Simulation summary

cubic GaMoTi2 (Fm-3m) by r2SCAN => bulk modulus K 162 GPa
hexagonal CdLaZn (P6_3/mmc) by HSE06 => bulk modulus K 47 GPa
A15 molybdenum by r2SCAN => bulk modulus K 268 GPa; vs experimental value: Mo (Im-3m): bulk modulus 261 GPa (fiber)
tetragonal Al6CaCu (P4/mmm) by MACE-MPA-0 (machine-learned potential) => bulk modulus K 70 GPa
tetragonal In2ScZn (P4/mmm) by HSE06 => bulk modulus K 72 GPa
monoclinic LaO12Si2Y4 (C2/m) by SevenNet-0 (machine-learned potential) => bulk modulus K 154 GPa
tetragonal CsKMg4P4Rb2 (I4mm) by PET-OMat-S (machine-learned potential) => bulk modulus K 22 GPa
rhombohedral Al3FeYZr (R3m) by PET-OMat-S (machine-learned potential) => bulk modulus K 97 GPa
monoclinic B4Pd3Pt5 (Cm) by MACE-MPA-0 (machine-learned potential) (remark: doubtful: it relaxed to a cell whose proportions differ from the given one's by over 8%) => bulk modulus K 209 GPa
tetragonal In2N5Sc3 (I4/mmm) by r2SCAN => bulk modulus K 200 GPa
cubic AlNiRhTi (F-43m) by PBEsol => bulk modulus K 195 GPa
trigonal Al2Mn3Sn (P-3m1) by PBEsol => bulk modulus K 165 GPa
rhombohedral BaO3Sr3 (R3m) by MACE-MPA-0+D3(BJ) (machine-learned potential) => bulk modulus K 27 GPa
trigonal Ag2As2LaSr (P-3m1) by PBEsol => bulk modulus K 67 GPa
scheelite-type potassium pertechnetate by PBEsol => bulk modulus K 22 GPa
rhombohedral Br6CdNa2Sn (R3) by PBEsol => bulk modulus K 24 GPa
Lu2Zr2Ag (I4/mmm) by PBEsol => bulk modulus K 81 GPa
tetragonal CoNNi2Pt (P4/mmm) by PBEsol (remark: not the ground state) => bulk modulus K 256 GPa
triclinic As3GeMg2PPb (P1) by PET-OMAD-S (machine-learned potential) => bulk modulus K 51 GPa
cubic K2NbO6Sn (Fm-3m) by PET-OMAD-S (machine-learned potential) => bulk modulus K 150 GPa
FeCuS (P4/nmm) by r2SCAN => bulk modulus K 67 GPa
ZrHfMo (P3m1) by PET-OMAD-S (machine-learned potential) => bulk modulus K 123 GPa
GaBNAs (P-6m2) by PET-OMAD-S+D3(BJ) (machine-learned potential) (remark: doubtful: it relaxed to a cell whose proportions differ from the given one's by over 8%) => bulk modulus K 80 GPa
monoclinic As3Ga5In2N4 (Cm) by PET-OMAD-S (machine-learned potential) => bulk modulus K 102 GPa
monoclinic Li2Lu3NaS6 (C2/m) by PBEsol => bulk modulus K 53 GPa
triclinic AsGa6N2P2Sb (P1) by PET-MAD-S 1.6 (machine-learned potential) => bulk modulus K 89 GPa
tetragonal CGe4Sn (I-4m2) by LDA (remark: doubtful: the cell is unstable against strain in DFT) => bulk modulus K 85 GPa
tetragonal Al3Co2Ir (P4/mmm) by PBEsol => bulk modulus K 210 GPa
cubic CuV3 (Pm-3n) by PBEsol => bulk modulus K 199 GPa
orthorhombic AuCs2Sb (Cmcm) by PET-OMat-S (machine-learned potential) => bulk modulus K 13 GPa
tetragonal AlCu2Se4Tl (I-4) by PBEsol => bulk modulus K 64 GPa
orthorhombic CN2Ta2W (Amm2) by PET-MAD-S 1.6 (machine-learned potential) => bulk modulus K 286 GPa